Computed values

Crystal	Method	Unit-cell parameter a [Å]	Volumetric mass density [g/cm³]	Mean nearest-neighbor separation [Å]	Average distance from As to its 6 nearest neighbors [Å]	experimental value
rock-salt AlAs	r2SCAN	5.256	4.661	2.628	2.628	AlAs (zincblende, F-43m): density = 3.7 g/cm³ (298 K)